crystal & symmetry & theory & remark & E$_{form}$ [eV/atom] \\
\hline
Ti$_4$GaGe & P4/mmm & DFT-r2SCAN & - & -0.46 \\
BaAu$_3$Si & Pm$\bar{3}$m & r²SCAN+D4 & doubtful: it includes the strain energy of another functional's geometry & -0.51 \\
Zr$_3$Pt$_4$As$_4$ & I$\bar{4}$2m & DFT-PBEsol & - & -0.81 \\
In3Al2P3Sb2 & R3m & DFT-PBEsol & - & -0.16 \\
W$_3$Ru & Pm$\bar{3}$m & MS0 & - & 0.26 \\
In$_2$AlP$_3$ & P3m1 & DFT-HSE06 & doubtful: it includes the strain energy of another functional's geometry & -0.43 \\
WTi$_2$S$_2$Se$_4$ & Cm & MS0 & doubtful: it includes the strain energy of another functional's geometry & -0.90 \\
ZrW2C & P63/mmc & DFT-PBEsol & - & 0.01 \\
InGa5Sb5As & P3m1 & DFT-r2SCAN & - & -0.23 \\
SnReS$_4$ & Cm & r²SCAN+rVV10 & - & -0.35 \\
CuNiSi4 & R-3m & DFT-HSE06 & - & 0.00 \\
Hf$_2$TiFe$_6$Sn$_3$ & Immm & DFT-HSE06 & - & 0.17 \\
Ba2LaNbO6 & I4/m & DFT (LDA) & doubtful: it includes the strain energy of another functional's geometry & -3.36 \\
Ag3AuTe2 & R32 & vdW-DF3-opt2 & - & 0.07 \\
K$_2$Na$_2$MgZn$_3$P$_4$ & Fmm2 & DFT-r2SCAN & - & -0.58 \\
Zr7TiC2N2 & Imm2 & OFR2 & - & -1.05 \\
BeZnS$_2$ & Pmc2$_1$ & DFT-PBEsol & - & -0.95 \\
SiGe3N4 & Pm & DFT-r2SCAN & - & -0.27 \\
TaHfWMo & P4mm & DFT-r2SCAN & - & 0.00 \\
PdAuZn & Cm & DFT-r2SCAN & - & -0.38 \\
CaBeSbH & P3m1 & DFT-r2SCAN & - & -0.67 \\
LiSe & Immm & BLYP & - & -1.01 \\
Cu$_4$PtAl$_5$ & P4/mmm & DFT-HSE06 & - & -0.37 \\
Sn$_4$Ge$_7$C & P3m1 & DFT-r2SCAN & - & 0.39 \\
Ca2ZnAl3 & R-3m & MACE-MPA-0 (machine-learned potential) & - & -0.34 \\
In8PAs7 & R3m & DFT-r2SCAN & - & -0.39 \\
Sc$_3$Pt$_2$ & P$\bar{3}$m1 & PET-MAD-S 1.6 (machine-learned potential) & - & -1.18 \\
YNi$_4$In & F$\bar{4}$3m & GAM & - & -0.33 \\
Au$_2$P$_2$Se$_3$O & Cm & rVV10 & - & -0.21 \\
Ni2AuSn & I4/mmm & DFT-r2SCAN & - & -0.04 \\
SrCr2Sb2 & P-3m1 & PET-OMat-S (machine-learned potential) & - & -0.10 \\
HfNi$_2$Si$_2$ & I4/mmm & RPA@r²SCAN & - & -0.66 \\